Formula & Space group & Method & Result \\
\hline
Mg3Rh2Ga3 & Cmcm & r2SCAN & nearest neighbours (Rh–Ga) 2.49 Å; nearest neighbours (Mg–Rh) 2.77 Å; nearest neighbours (Mg–Ga) 2.78 Å \\
RaPdO3 (radium palladium oxide) & P63/mmc, hexagonal & r2SCAN & nearest neighbours (Pd–O) 2.02 Å; nearest neighbours (Ra–O) 2.93 Å \\
Yb2AmSbO6 & P21/c, monoclinic & r2SCAN & nearest neighbours (Sb–O) 1.98 Å; nearest neighbours (Yb–O) 2.30 Å; nearest neighbours (Am–O) 2.33 Å \\
intermetallic MnCo3 & I4/mmm, tetragonal & r2SCAN & nearest neighbours (Co–Co) 2.53 Å; nearest neighbours (Mn–Co) 2.53 Å \\
K2RaAm2O7 (potassium radium americium oxide) & I4/mmm, tetragonal & r2SCAN & nearest neighbours (Am–O) 1.95 Å; nearest neighbours (K–O) 2.65 Å; nearest neighbours (Ra–O) 2.99 Å \\
ZrCo2Ge2 (zirconium cobalt germanide) & I4/mmm, tetragonal & r2SCAN & nearest neighbours (Co–Ge) 2.29 Å; nearest neighbours (Zr–Ge) 2.98 Å \\
Ta4SiC2As & P-6m2, hexagonal & r2SCAN & nearest neighbours (Ta–C) 2.21 Å; nearest neighbours (Ta–Si) 2.63 Å; nearest neighbours (Ta–As) 2.65 Å \\
C10H22Cl4N2Pt & P21/c, monoclinic & r²SCAN+rVV10 & nearest neighbours (N–H) 1.03 Å; nearest neighbours (H–C) 1.09 Å; nearest neighbours (Pt–Cl) 2.31 Å \\
Na2TlRuCl8 (sodium thallium ruthenium chloride) & P2/m, monoclinic & r²SCAN+rVV10 & nearest neighbours (Ru–Cl) 2.34 Å; nearest neighbours (Tl–Cl) 2.54 Å; nearest neighbours (Na–Cl) 2.68 Å \\
K5AsS4Br2 & Amm2, orthorhombic & r²SCAN+rVV10 & nearest neighbours (As–S) 2.17 Å; nearest neighbours (K–S) 3.07 Å; nearest neighbours (K–Br) 3.20 Å \\
strontium triarsenide (SrAs3) & C2/m, monoclinic & r²SCAN+rVV10 & nearest neighbours (As–As) 2.42 Å; nearest neighbours (Sr–As) 3.11 Å \\
AlTeBr & P21/c, monoclinic & r²SCAN+rVV10 & nearest neighbours (Al–Br) 2.29 Å; nearest neighbours (Al–Te) 2.64 Å \\
Ni2In-type strontium fluoride & P63/mmc, hexagonal & r2SCAN & nearest neighbours (Sr–F) 2.38 Å \\
Rb2Ca2NpO6 (rubidium calcium neptunium oxide) & C2/m, monoclinic & r2SCAN & nearest neighbours (Np–O) 2.07 Å; nearest neighbours (Ca–O) 2.35 Å; nearest neighbours (Rb–O) 2.89 Å \\
Na5BaCl7 & Cmcm & r²SCAN+rVV10 & nearest neighbours (Na–Cl) 2.68 Å; nearest neighbours (Ba–Cl) 3.03 Å \\
intermetallic Au2Sn3 & P63/mmc, hexagonal & r2SCAN & nearest neighbours (Au–Sn) 2.81 Å \\
Rb2LiPuF6 (rubidium lithium plutonium fluoride) & Fm-3m, cubic & r2SCAN & nearest neighbours (Li–F) 2.07 Å; nearest neighbours (Pu–F) 2.27 Å; nearest neighbours (Rb–F) 3.08 Å \\
intermetallic TaNb3Mo & Cm, monoclinic & r2SCAN & nearest neighbours (Nb–Mo) 2.76 Å; nearest neighbours (Ta–Mo) 2.77 Å; nearest neighbours (Nb–Nb) 2.79 Å \\
DyMoO4Cl & C2/m & r2SCAN & nearest neighbours (Mo–O) 1.74 Å; nearest neighbours (Dy–O) 2.28 Å; nearest neighbours (Dy–Cl) 2.70 Å \\
YNiSi (yttrium nickel silicide) & P-6m2, hexagonal & r2SCAN & nearest neighbours (Ni–Si) 2.27 Å; nearest neighbours (Y–Ni) 3.05 Å \\
Pt2CuGe4 & R-3m & r2SCAN & nearest neighbours (Pt–Ge) 2.50 Å; nearest neighbours (Pt–Cu) 2.54 Å; nearest neighbours (Cu–Ge) 2.63 Å \\
MgCu4Si2 (magnesium copper silicide) & R-3m, rhombohedral & r2SCAN & nearest neighbours (Cu–Si) 2.34 Å; nearest neighbours (Mg–Cu) 2.70 Å \\
intermetallic ScCu4Zn8 & I4/mmm, tetragonal & r2SCAN & nearest neighbours (Cu–Cu) 2.45 Å; nearest neighbours (Cu–Zn) 2.48 Å; nearest neighbours (Sc–Zn) 2.96 Å \\
Co2GaAl & P4/mmm & r2SCAN & nearest neighbours (Co–Ga) 2.46 Å; nearest neighbours (Co–Al) 2.47 Å \\
Ba2AuBi2 & C2/m & r²SCAN+rVV10 & nearest neighbours (Au–Bi) 2.81 Å; nearest neighbours (Ba–Bi) 3.52 Å \\
Sc2Mo3Si4 & Pnma & r2SCAN & nearest neighbours (Si–Si) 2.48 Å; nearest neighbours (Mo–Si) 2.49 Å; nearest neighbours (Sc–Si) 2.69 Å \\
Ta6Mo & C2/m & r2SCAN & nearest neighbours (Ta–Mo) 2.76 Å; nearest neighbours (Ta–Ta) 2.81 Å \\
PbBrCl5 & C2/c & r²SCAN+rVV10 & nearest neighbours (Br–Cl) 2.39 Å; nearest neighbours (Pb–Cl) 2.40 Å \\
Ti2ZnN & R-3m & r2SCAN & nearest neighbours (Ti–N) 2.07 Å; nearest neighbours (Ti–Zn) 2.79 Å \\
intermetallic HfNiPdAl & P-3m1, trigonal & r2SCAN & nearest neighbours (Ni–Al) 2.49 Å; nearest neighbours (Pd–Al) 2.52 Å; nearest neighbours (Hf–Ni) 2.59 Å \\
LiCo2O4 & P2/m & r²SCAN+U & nearest neighbours (Co–O) 1.86 Å; nearest neighbours (Li–O) 2.10 Å \\
K3PrDy2S6 (potassium praseodymium dysprosium sulfide) & C2/m, monoclinic & r²SCAN+rVV10 & nearest neighbours (Dy–S) 2.76 Å; nearest neighbours (Pr–S) 2.86 Å; nearest neighbours (K–S) 3.12 Å \\